DFT results

Compound & Symmetry & Case & Theory & Remark & Result \\
\hline
LaAgPt2Al2 & Cccm, #66 & - & AM05 & doubtful & density of states within about 0.4 eV of the Fermi energy 0.543 states/eV per atom \\
Ta6C5 & C2/m, #12 & (001) biaxial strain, ε = -1% & HSE06 & - & density of states within about 0.4 eV of the Fermi energy 0.262 states/eV per atom; strain-induced change in total energy 4.222 meV atom⁻¹; half-trace of the in-plane stress tensor (compression negative) -5.847 GPa \\
rock-salt InTe & - & - & OFR2 & - & density of states within about 0.4 eV of the Fermi energy 0.407 states/eV per atom \\
HfTi2S3Se2Te & Cm, #8 & - & r2SCAN+D3(BJ) & - & density of states within about 0.4 eV of the Fermi energy 0.290 states/eV per atom; highest Gamma-point phonon wavenumber of the calculated cell 335.4 1/cm; enthalpy of mixing ΔH_mix from the Cm end members Hf3S3Se2Te and Ti3S3Se2Te 1.255 meV atom⁻¹ \\